gas-phase protolysis Ta((CH3)3CN)(N(CH3)2)3 + H2O2 → Ta((CH3)3CN)(N(CH3)2)2(OOH) + HN(CH3)2 / transition-state theory with Eckart tunneling on PBE0-D3(BJ)//ωB97X-D3(BJ) (remark: the same calculation in ωB97M-V missed its lab check on rates; part of the path wasn't followed, so the barrier may be higher; overstated, as the saddle lies below the reactants) / log10 of the bimolecular rate constant in cm³/(molecule·s) at 100 °C (high-pressure limit): -10.8 / log10 of the bimolecular rate constant in cm³/(molecule·s) at 200 °C (high-pressure limit): -11.7 / log10 of the bimolecular rate constant in cm³/(molecule·s) at 300 °C (high-pressure limit): -12.3 / log10 of the bimolecular rate constant in cm³/(molecule·s) at 400 °C (high-pressure limit): -12.6
gas-phase ligand exchange Rh(Me-amd)(CO)2 + SiH3N(CH3)2 → Rh(N(CH3)2)(CO)2 + SiH3N(C(CH3)(NCH3))(CH3), Me-amd: N,N'-dimethylacetamidinate / transition-state theory with Eckart tunneling on r2SCAN-D4//ωB97X-D3(BJ) (remark: not checked against measurements; in ωB97M-V at 300 °C it's limited by the products' separation, so only an upper bound) / log10 of the bimolecular rate constant in cm³/(molecule·s) at 100 °C (high-pressure limit): -23.4 / log10 of the bimolecular rate constant in cm³/(molecule·s) at 200 °C (high-pressure limit): -20.4 / log10 of the bimolecular rate constant in cm³/(molecule·s) at 300 °C (high-pressure limit): -18.6 / log10 of the bimolecular rate constant in cm³/(molecule·s) at 400 °C (high-pressure limit): -17.9
reaction of Pt(CH3)I(CO)2 with HI to form PtI2(CO)2 and CH4 in the gas phase / transition-state theory with Eckart tunneling on CCSD(T)//ωB97X-D3(BJ) (remark: the same calculation in ωB97M-V missed its lab check on rates; its basis overbinds saddles with such heavy atoms, so the barrier is probably too low) / log10 of the bimolecular rate constant in cm³/(molecule·s) at 100 °C (high-pressure limit): -25.8 / log10 of the bimolecular rate constant in cm³/(molecule·s) at 200 °C (high-pressure limit): -23.3 / log10 of the bimolecular rate constant in cm³/(molecule·s) at 300 °C (high-pressure limit): -21.6 / log10 of the bimolecular rate constant in cm³/(molecule·s) at 400 °C (high-pressure limit): -20.4
gas-phase abstraction Ti(N(CH3)2)3Cp + CH3 → Ti(CH3NCH2)(N(CH3)2)2Cp + CH4 / transition-state theory with Eckart tunneling on PBE0-D3(BJ)//ωB97X-D3(BJ) (remark: not checked against measurements) / log10 of the bimolecular rate constant in cm³/(molecule·s) at 100 °C (high-pressure limit): -15.3 / log10 of the bimolecular rate constant in cm³/(molecule·s) at 200 °C (high-pressure limit): -15.0 / log10 of the bimolecular rate constant in cm³/(molecule·s) at 300 °C (high-pressure limit): -14.7 / log10 of the bimolecular rate constant in cm³/(molecule·s) at 400 °C (high-pressure limit): -14.5
Co(CH2CHCH2)(CO)2 + HI → CoH(CH2CHCH2)I(CO)2 (gas phase, oxidative addition) / transition-state theory with Eckart tunneling on r2SCAN-D4//ωB97X-D3(BJ) (remark: the same calculation in ωB97M-V missed its lab check on rates; overstated, as the saddle lies below the reactants; may be far slower at low pressure) / log10 of the bimolecular rate constant in cm³/(molecule·s) at 100 °C (high-pressure limit): -10.7 / log10 of the bimolecular rate constant in cm³/(molecule·s) at 200 °C (high-pressure limit): -11.4 / log10 of the bimolecular rate constant in cm³/(molecule·s) at 300 °C (high-pressure limit): -11.8 / log10 of the bimolecular rate constant in cm³/(molecule·s) at 400 °C (high-pressure limit): -12.1
reaction of Hf(CH3O)2(NH2)2 with NH3 to form Hf(CH3O)(NH2)3 and CH3OH in the gas phase / transition-state theory with Eckart tunneling on ωB97M-V//ωB97X-D3(BJ) (remark: this method missed its lab check on rates) / log10 of the bimolecular rate constant in cm³/(molecule·s) at 100 °C (high-pressure limit): -19.1 / log10 of the bimolecular rate constant in cm³/(molecule·s) at 200 °C (high-pressure limit): -17.3 / log10 of the bimolecular rate constant in cm³/(molecule·s) at 300 °C (high-pressure limit): -16.5 / log10 of the bimolecular rate constant in cm³/(molecule·s) at 400 °C (high-pressure limit): -16.1
reaction of W(NH2)3F3 with NH3 to form W(NH2)4F2 and HF in the gas phase / transition-state theory with Eckart tunneling on ωB97M-V//ωB97X-D3(BJ) (remark: this method missed its lab check on rates) / log10 of the bimolecular rate constant in cm³/(molecule·s) at 100 °C (high-pressure limit): -25.9 / log10 of the bimolecular rate constant in cm³/(molecule·s) at 200 °C (high-pressure limit): -23.3 / log10 of the bimolecular rate constant in cm³/(molecule·s) at 300 °C (high-pressure limit): -21.6 / log10 of the bimolecular rate constant in cm³/(molecule·s) at 400 °C (high-pressure limit): -20.4
reaction of Ti(CH3O)3Cl with CH3OH to form Ti(CH3O)4 and HCl in the gas phase / transition-state theory with Eckart tunneling on r2SCAN-D4//ωB97X-D3(BJ) (remark: the same calculation in ωB97M-V missed its lab check on rates) / log10 of the bimolecular rate constant in cm³/(molecule·s) at 100 °C (high-pressure limit): -14.9 / log10 of the bimolecular rate constant in cm³/(molecule·s) at 200 °C (high-pressure limit): -14.4 / log10 of the bimolecular rate constant in cm³/(molecule·s) at 300 °C (high-pressure limit): -14.3 / log10 of the bimolecular rate constant in cm³/(molecule·s) at 400 °C (high-pressure limit): -14.3
vapor-phase conversion of Pt(CH3)2(CO) and N2O to PtO(CH3)2(CO) and N2 via oxygen transfer / transition-state theory with Eckart tunneling on ωB97M-V//ωB97X-D3(BJ) (remark: this method missed its lab check on rates; a lower saddle may exist; a far lower saddle may exist) / log10 of the bimolecular rate constant in cm³/(molecule·s) at 100 °C (high-pressure limit): -32.4 / log10 of the bimolecular rate constant in cm³/(molecule·s) at 200 °C (high-pressure limit): -28.3 / log10 of the bimolecular rate constant in cm³/(molecule·s) at 300 °C (high-pressure limit): -25.6 / log10 of the bimolecular rate constant in cm³/(molecule·s) at 400 °C (high-pressure limit): -23.6
reaction of SiH2FN(CH3)2 with HF to form SiHF2N(CH3)2 and H2 in the gas phase / transition-state theory with Eckart tunneling on PW6B95-D3(BJ)//ωB97X-D3(BJ) (remark: the same calculation in ωB97M-V missed its lab check on rates) / log10 of the bimolecular rate constant in cm³/(molecule·s) at 100 °C (high-pressure limit): -26.9 / log10 of the bimolecular rate constant in cm³/(molecule·s) at 200 °C (high-pressure limit): -24.0 / log10 of the bimolecular rate constant in cm³/(molecule·s) at 300 °C (high-pressure limit): -22.1 / log10 of the bimolecular rate constant in cm³/(molecule·s) at 400 °C (high-pressure limit): -20.8
gas-phase ligand-exchange reaction SiH2ICH2CH3 + Zn(C2H5)2 → SiH2(CH2CH3)2 + Zn(C2H5)I / transition-state theory with Eckart tunneling on PW6B95-D3(BJ)//ωB97X-D3(BJ) (remark: not checked against measurements) / log10 of the bimolecular rate constant in cm³/(molecule·s) at 100 °C (high-pressure limit): -26.4 / log10 of the bimolecular rate constant in cm³/(molecule·s) at 200 °C (high-pressure limit): -24.2 / log10 of the bimolecular rate constant in cm³/(molecule·s) at 300 °C (high-pressure limit): -22.8 / log10 of the bimolecular rate constant in cm³/(molecule·s) at 400 °C (high-pressure limit): -21.8
the gas-phase ligand exchange PtF6 + TiCl4 → PtClF5 + TiCl3F / transition-state theory with Eckart tunneling on PBE0-D3(BJ)//ωB97X-D3(BJ) (remark: not checked against measurements; in ωB97M-V at 300 °C it's limited by collisions, so only an upper bound; overstated, as the saddle lies below the reactants; the pair may be trapped as a complex; strong spin-orbit coupling is left out) / log10 of the bimolecular rate constant in cm³/(molecule·s) at 100 °C (high-pressure limit): -10.1 / log10 of the bimolecular rate constant in cm³/(molecule·s) at 200 °C (high-pressure limit): -10.7 / log10 of the bimolecular rate constant in cm³/(molecule·s) at 300 °C (high-pressure limit): -11.2 / log10 of the bimolecular rate constant in cm³/(molecule·s) at 400 °C (high-pressure limit): -11.5
the gas-phase abstraction CoCl2 + SiCl3 → CoCl + SiCl4 / transition-state theory with Eckart tunneling on PBE0-D3(BJ)//ωB97X-D3(BJ) (remark: not checked against measurements; in ωB97M-V at 300 °C it's limited by collisions, so only an upper bound; overstated, as the saddle lies below the reactants) / log10 of the bimolecular rate constant in cm³/(molecule·s) at 100 °C (high-pressure limit): -9.6 / log10 of the bimolecular rate constant in cm³/(molecule·s) at 200 °C (high-pressure limit): -9.5 / log10 of the bimolecular rate constant in cm³/(molecule·s) at 300 °C (high-pressure limit): -9.5 / log10 of the bimolecular rate constant in cm³/(molecule·s) at 400 °C (high-pressure limit): -9.4
gas-phase ligand exchange VOCl3 + Al(N(CH3)2)3 → VO(N(CH3)2)Cl2 + Al(N(CH3)2)2Cl / transition-state theory with Eckart tunneling on ωB97M-V//ωB97X-D3(BJ) (remark: not checked against measurements; one step's saddle wasn't found in DFT; overstated, as the saddle lies below the reactants) / log10 of the bimolecular rate constant in cm³/(molecule·s) at 100 °C (high-pressure limit): -11.1 / log10 of the bimolecular rate constant in cm³/(molecule·s) at 200 °C (high-pressure limit): -12.3 / log10 of the bimolecular rate constant in cm³/(molecule·s) at 300 °C (high-pressure limit): -13.0 / log10 of the bimolecular rate constant in cm³/(molecule·s) at 400 °C (high-pressure limit): -13.4
reaction of Ta(CH3)3Cl2 with CH3SH to form Ta(CH3S)(CH3)3Cl and HCl in the gas phase / transition-state theory with Eckart tunneling on r2SCAN-D4//ωB97X-D3(BJ) (remark: the same calculation in ωB97M-V missed its lab check on rates) / log10 of the bimolecular rate constant in cm³/(molecule·s) at 100 °C (high-pressure limit): -24.4 / log10 of the bimolecular rate constant in cm³/(molecule·s) at 200 °C (high-pressure limit): -22.2 / log10 of the bimolecular rate constant in cm³/(molecule·s) at 300 °C (high-pressure limit): -20.8 / log10 of the bimolecular rate constant in cm³/(molecule·s) at 400 °C (high-pressure limit): -19.7
reaction of InHCl2 with H2 to form InH2Cl and HCl in the gas phase / transition-state theory with Eckart tunneling on CCSD(T)//ωB97X-D3(BJ) (remark: the same calculation in ωB97M-V missed its lab check on rates; its basis overbinds saddles with such heavy atoms, so the barrier is probably too low) / log10 of the bimolecular rate constant in cm³/(molecule·s) at 100 °C (high-pressure limit): -29.7 / log10 of the bimolecular rate constant in cm³/(molecule·s) at 200 °C (high-pressure limit): -25.9 / log10 of the bimolecular rate constant in cm³/(molecule·s) at 300 °C (high-pressure limit): -23.4 / log10 of the bimolecular rate constant in cm³/(molecule·s) at 400 °C (high-pressure limit): -21.7